Simulation summary

Hf6Mo3TlIn2 (Cmmm) by GGA-PBEsol -> calculated energy gap 0.0 eV
intermetallic TiZn₃ (P6₃/mmc, no. 194) by r²SCAN -> E_form -0.2 eV/atom
As₂LuNaO₇ (C2, no. 5), on the lattice of NaScAs2O7 by r2SCAN+D3(BJ) -> calculated energy gap 4.5 eV
hafnium tungsten molybdenum selenide (HfWMo₂Se₈) (C2, no. 5) by r2SCAN+rVV10 -> volume 22 Å^3/atom
CSi (Imm2, no. 44) by PBEsol+D3(BJ) -> calculated energy gap 0.5 eV [lab value: CSi (phase not stated): band gap = 2.86 eV (indirect)]
Ca₂SiTe₄ (I-42m, no. 121) by LDA -> E_form -0.8 eV/atom
intermetallic Ta₅W₃ (P4/mmm, no. 123) by r²SCAN -> phonon contribution to the basal-plane electrical resistivity at 300 K 9.369 μΩ cm, phonon-induced electrical resistivity in the c direction at 300 K 16.50 μΩ cm, λ 0.554, mean free path of electrons at 300 K 7.281 nm
intermetallic CaAlLaGa (F-43m, no. 216), on the lattice of CaMgLaGa by PBEsol+D3 -> calculated energy gap 0.0 eV